compound & functional & remark & reaction energy without zero-point or thermal corrections [eV] & free energy of reaction, ΔG$_{r}$, at 200 °C and a partial pressure of 1 bar for each gas [eV] & free energy of reaction, ΔG$_{r}$, at 300 °C and a partial pressure of 1 bar for each gas [eV] & free energy of reaction, ΔG$_{r}$, at 400 °C and a partial pressure of 1 bar for each gas [eV] \\
\hline
reaction 2 Ni(EtCp)2(g) + 3 Al(C2H5)3(g) → Ni2Al3(s) + 4 cyclo[C(CHCH3)CHCHCHCH](g) + 9 C2H4(g) + 13/2 H2(g) & r2SCAN+rVV10//rev-vdW-DF2 & this method missed its lab check, putting depositions too far uphill & 9.88 & -1.05 & -2.94 & -4.83 \\